Simulation summary

ZrNi₃ in R3̄m (non-spin-polarized) was studied in DFT (r2SCAN), where its formation enthalpy equals -0.4 eV atom⁻¹. MgNiGe in Pnma was studied in DFT (r2SCAN), where its formation enthalpy equals -0.4 eV atom⁻¹. NaMgFeF₆ in P3̄1c was studied in r2SCAN+U, where its formation enthalpy equals -3.1 eV atom⁻¹. Tl2CrBr4 in Cmce was studied in r2SCAN+rVV10 fit to orders, Monte Carlo, where its Curie temperature TC by total-energy mapping equals 304 K. Na₂Li₃AuS₃ in C2/m was studied in DFT (r2SCAN), where its magnetic moment equals 0.0 Bohr magnetons per atom. In experiments on K2B6O10 (phase not stated), the formation enthalpy is -1107.4 kcal/mol (polycrystal, 298 K, solution calorimetry). KB3O5 in P212121 was studied in r2SCAN+rVV10, where its formation enthalpy equals -2.6 eV atom⁻¹. ordered Cs₀.₅Rb₀.₅Br in P4/mmm was studied in r2SCAN+rVV10, where its formation enthalpy equals -2.0 eV atom⁻¹. Within r2SCAN+U, CuCo₂F₆ in C2/m is found to have a formation enthalpy of -2.1 eV atom⁻¹. Within DFT (r2SCAN), CsInBr₄ in I4̄ is found to have a mass density of 4.05 g/cm3, a ΔE vs. competing phases of 13 meV/atom and a cohesive energy of 2.81 eV atom⁻¹. Within r2SCAN+rVV10, La8(CN2)11I2 in C2/m is found to have a volume per atom of 17 Å^3/atom. YZnGe in P6₃/mmc was studied in DFT (r2SCAN), where its formation enthalpy equals -0.8 eV atom⁻¹. Within hybrid DFT (HSE06), YZnAsTe in P3m1 is found to have a theoretical minimum direct band gap of 1.44 eV. Within r2SCAN+rVV10, RhSbSe in P213 is found to have a formation enthalpy of -0.7 eV atom⁻¹. Within r2SCAN+rVV10, CoAuSe₂Br₄ in Fdd2 is found to have a volume per atom of 26 Å^3/atom. Within DFT (r2SCAN), NiSeS in P2/m is found to have a mass density of 5.44 g/cm3, a cohesive energy of 3.71 eV atom⁻¹ and a Fermi-level density of states of 0.14 per eV per atom. Within DFT-PBE, BaZnAsH in P3m1 is found to have a theoretical band-gap energy of 1.0 eV.